First-principles data

According to r2SCAN+rVV10, a C atom (in C12H29N3Ta; bonded to N and 3 C) of the adsorbed product of the step O-H* + Ta(NtBu)(NEt2)3 → O-Ta(NtBu)(NEt2)2* + HNEt2 on hydroxylated (001) face of monoclinic-phase ZrO2 bearing 7.5 bridging OH groups per square nanometer (coverage 0.93 per nm²) (remark: the product may have lower forms) has an internuclear distance of the carbon-nitrogen bond of 1.44 angstrom, a d_C-C of 1.54 angstrom and a height above the topmost non-hydrogen atom of the adsorbate-free surface of 2.8 angstrom.